DFT results

r2SCAN+rVV10 run on GeSb₂O₅ in Cmc2₁ finished: formation energy from the elements = -1.56 eV per atom
r2SCAN+U run on TlCuO in I4/mmm finished: formation energy from the elements = -0.61 eV per atom